First-principles data

1. Cd8S3Te5 [P3m1]: PET-OMat-S (machine-learned potential) volume per atom 32.3 Å3/atom